DFT results

β-Si3N4, As substituting for Si, charge -2, spin 1/2, about C1 symmetry, nucleus: N with 2 Si at 1.71 Å and 1 As at 1.91 Å, 1.91 Å from the atom with the most spin
functional: r2SCAN on HSE06 geometries
remark: this charge is never the stable one
¹⁴N quadrupole coupling constant e²qQ/h: -2.97 MHz
Voronoi atomic spin population ρ: 0.052 electrons